First-principles data

| crystal | space group | functional | n-type DOS effective mass [m_e] | effective DOS Nc (T = 300 K) [per cm³] | energy separation between the two lowest conduction bands [eV] | mh* [m_e] | hole DOS effective mass [m_e] | valence band effective density of states Nv at room temperature [per cm³] |
|---|---|---|---|---|---|---|---|---|
| strontium magnesium hydride Sr₂MgH₆ | P-3m1, trigonal | r2SCAN meta-GGA | 1.5 | 4.5e+19 | 0.78 | 0.75 | 2.2 | 8e+19 |
| PdC₆N₂H₁₈Cl₂ | C2/m, monoclinic | r2SCAN+rVV10 | 2.1 | 7.9e+19 | 2.68 | 19 | 17 | 1.8e+21 |
| RbK3H4 | Pm-3m | r2SCAN meta-GGA | 1.2 | 3.2e+19 | 0.00 | 1.8 | 3.5 | 1.6e+20 |
| CsRbAl2F8 | R-3 | r2SCAN meta-GGA | 0.56 | 1.1e+19 | 2.36 | 13 | 22 | 2.7e+21 |